First-principles data

crystal & symmetry & case & theory & atomic volume [Å3/atom] \\
\hline
triclinic Cd2 Pb1 Se4 Zn1 & No. 1 & ordering with Cm symmetry, 54% of pairs unlike & DFT-PBEsol & 27 \\
orthorhombic Se1 Te1 Zr1 & No. 24 & - & DFT-HSE06 & 39 \\
BiTeS & C2/m & +1% biaxial strain in the (001) plane & DFT-PBEsol & 30 \\
Mg4IrAuIn2 & P-6m2 & - & PET-MAD-S 1.6 (machine-learned potential) & 20 \\